Computed values

crystal & space group & case & functional & result \\
\hline
Sn5SiGe6 & P31m & neutral Ge-site vacancy (VGe) (site 3 of 3), relative to the pure elements, supercell of 36 atoms & PET-OMat-S (machine-learned potential) & formation enthalpy 2.0 eV \\
TiPdSi & F-43m & (110) surface, 10.3 Å film & PBEsol & ionisation energy 4.2 eV \\
ordered Zr0.5Ti0.5Si(010) surface & Pmn21 & t_film = 6.7 Å & PBE & WF 2.7 eV \\
hcp La & P63/mmc & (0001) surface, 11.9 Å film & PBEsol & DOS within ~0.2 eV of EF 1.930 states/eV per atom \\
ordered Mo0.5W0.5O3 & P4mm & - & LDA & mean atomic volume 14 Å3/atom \\
NaBiTe2(11-20) surface & R3m & t_film = 10.5 Å & PBE0@PBE & ionisation energy 5.7 eV \\
SnPbSSe & - & ultrathin sheet & PBEsol & alloy formation energy referenced to the corresponding Sn2SSe and Pb2SSe sheets -0.777 meV per atom \\
ordered Ga0.75Al0.25P0.5As0.5(010) surface & Cm & t_film = 3.9 Å & HSE06@PBE & ionisation energy 5.9 eV \\
ZrSn3S8 & R-3m & P substituting for S (next to 3 Sn), 1 in 16 & PBE & calculated maximum bandgap in the neighbourhood of the Fermi energy 0.542 eV; calculated energy separation between the highest filled and lowest empty states 0.000 eV \\
InScAl2O6 & Cm & - & PBEsol & mean atomic volume 11 Å3/atom \\
ordered PbSe0.2Te0.8(100) surface & C2/m & t_film = 13.2 Å & PBE & γ_surf 0.3 J/m^2 \\
InSbSeTe2 & R3m & - & HSE06 & calculated Eg 0.4 eV \\